First-principles data

Crystal, Symmetry, Theory, Remark, Result
K4Ca4Bi3As (potassium calcium bismuth arsenide), #107, AM05, doubtful, directional harmonic mean hole mass ⟨1/m_h*⟩⁻¹ 3.810 mₑ
Zr2GaO, Cm, r2SCAN, -, cell volume per atom 15.9 Å^3/atom